Computed values

hexagonal Cu5Al [No. 189] by r2SCAN+SOC -> energy of formation -0.14 eV per atom
tetragonal Au2AgZn [No. 123] by LDA -> lowest optical phonon at the zone centre (negative if imaginary) 78.04 cm⁻¹